Simulation summary

GeSc₂Se₄ in #119 was studied in DFT (PBE), where its min. optical phonon freq. at Γ (imag. as negative) equals -25.38 cm^-1. Within MACE-MPA-0 (machine-learned potential), CrTiCN in #123 is found to have a min. optical phonon freq. at Γ (imag. as negative) of 158.1 cm^-1. Pb3SnTi2O9 in P4mm was studied in MACE-MPA-0 (machine-learned potential), where its min. optical phonon freq. at Γ (imag. as negative) equals 25.99 cm^-1. RuNiSi2 in P21 was studied in MACE-MPA-0 (machine-learned potential), where its min. optical phonon freq. at Γ (imag. as negative) equals 105.7 cm^-1. Within revPBE+D4, MgS2 in R-3m (started as R-3m) is found to have a min. optical phonon freq. at Γ (imag. as negative) of 169.8 cm^-1. Within MACE-MPA-0 (machine-learned potential), TiWC in P3m1 is found to have a min. optical phonon freq. at Γ (imag. as negative) of 159.9 cm^-1. gamma-molybdenum monocarbide was studied in BLYP, where its min. optical phonon freq. at Γ (imag. as negative) equals 471.3 cm^-1. Within PBE+D3(BJ), Ga₄Se₃S in #156 is found to have a min. optical phonon freq. at Γ (imag. as negative) of 20.67 cm^-1. Within SevenNet-0 (machine-learned potential), a two-dimensional structure of tin diselenide is found to have a min. optical phonon freq. at Γ (imag. as negative) of 107.4 cm^-1. RuCoNiSi₆ in #44 was studied in MACE-MPA-0 (machine-learned potential), where its min. optical phonon freq. at Γ (imag. as negative) equals 94.82 cm^-1. Within DFT (PBEsol), NiAg3 in P4/mmm (-1% uniaxial strain along [110]) is found to have a min. optical phonon freq. at Γ (imag. as negative) of 91.55 cm^-1. InBP₂ in #115 (biaxially strained by +2% in the (001) plane) was studied in DFT (PBE), where its min. optical phonon freq. at Γ (imag. as negative) equals 119.4 cm^-1. Within MACE-MPA-0+D3(BJ) (machine-learned potential), TaSbO₅ in #6 (remark: doubtful) is found to have a min. optical phonon freq. at Γ (imag. as negative) of 39.18 cm^-1. Pd₂Ni₂GeSi₃ in #6 was studied in MACE-MPA-0 (machine-learned potential), where its min. optical phonon freq. at Γ (imag. as negative) equals 104.5 cm^-1. Within PET-OMat-S (machine-learned potential), ScBiFe₂O₆ in #123 is found to have a min. optical phonon freq. at Γ (imag. as negative) of -321.1 cm^-1. In2SeS in R3m (at 2 GPa) was studied in PBE+D3(BJ), where its min. optical phonon freq. at Γ (imag. as negative) equals 43.30 cm^-1. zinc-blende ZnS in F-43m (-1% biaxial strain in the (001) plane) was studied in DFT (PBE), where its min. optical phonon freq. at Γ (imag. as negative) equals 277.6 cm^-1. Within MACE-MPA-0 (machine-learned potential), Cr3SiP in P-421m is found to have a min. optical phonon freq. at Γ (imag. as negative) of -109.1 cm^-1. AgCuCl₂ in #156 was studied in DFT (PBE), where its min. optical phonon freq. at Γ (imag. as negative) equals 23.16 cm^-1. rubidium bromide in #221 (+6.75% shear deformation between [001] and [110]) was studied in DFT-LDA, where its min. optical phonon freq. at Γ (imag. as negative) equals 71.38 cm^-1, its orientationally averaged electronic relative permittivity εr,∞ equals 3.172 and its zero-frequency electronic refractive index (directional average) equals 1.781. Measurements on unstrained RbBr (Fm-3m) find a refractive index of 1.553 (single crystal, at 589 nm, 298 K). Measurements on unstrained RbBr (rock-salt, Fm-3m) find an electronic permittivity of 2.33 (square of optical refractive index). Within DFT (PBE), Ir2P in Fm-3m is found to have a min. optical phonon freq. at Γ (imag. as negative) of 177.3 cm^-1. Within SevenNet-l3i5 (machine-learned potential), Cs₂AuO₄ in #139 is found to have a min. optical phonon freq. at Γ (imag. as negative) of -141.9 cm^-1. CdHg₂Se₃ in #44 was studied in RPBE, where its min. optical phonon freq. at Γ (imag. as negative) equals 31.24 cm^-1. Within PET-OMat-S (machine-learned potential), HfSi4C5 in R3m is found to have a min. optical phonon freq. at Γ (imag. as negative) of 50.31 cm^-1. Within DFT (PBE), LaScAl2O6 in R32 is found to have a min. optical phonon freq. at Γ (imag. as negative) of -200.9 cm^-1, an orientationally averaged electronic relative permittivity εr,∞ of 4.689, a zero-frequency electronic refractive index (directional average) of 2.165 and a signed birefringence (nε − nω) of -0.046. Within MACE-MPA-0 (machine-learned potential), InAlO₃ in #148 is found to have a min. optical phonon freq. at Γ (imag. as negative) of 136.0 cm^-1. Au₂SbBi in #123 was studied in rev-vdW-DF2, where its min. optical phonon freq. at Γ (imag. as negative) equals 24.98 cm^-1. FeMn2 in P-3m1 was studied in MEAM (force field), where its min. optical phonon freq. at Γ (imag. as negative) equals 67.30 cm^-1. Within PET-OMat-S (machine-learned potential), Fe₂MnNiB₂ in #42 is found to have a min. optical phonon freq. at Γ (imag. as negative) of 91.46 cm^-1. fluorite zirconia (pressurized to 4 GPa) was studied in rigid-ion Morse (force field), where its min. optical phonon freq. at Γ (imag. as negative) equals 452.9 cm^-1. Ga2BC2 in I4/mmm was studied in MACE-MPA-0 (machine-learned potential), where its min. optical phonon freq. at Γ (imag. as negative) equals -173.8 cm^-1. SiGe5 in P21 was studied in GFN1-xTB (tight binding), where its min. optical phonon freq. at Γ (imag. as negative) equals 54.46 cm^-1.